With DFT-r2SCAN, we obtain for ordered K0.5Na0.5NbO3 in R3m, rhombohedral a ΔEf of -2.75 eV/atom.